Sr2PdPtO6 [R-3] by DFT-r2SCAN -> electron band mass 2.10 mₑ
monoclinic IrLi2Na2O4 [C2/m] by DFT-r2SCAN -> electron band mass 2.10 mₑ
cubic Cl6PdTl2 [Fm-3m] by r2SCAN+rVV10 -> electron band mass 0.64 mₑ
Y2MgSnO6 [R3] by DFT-r2SCAN -> electron band mass 0.49 mₑ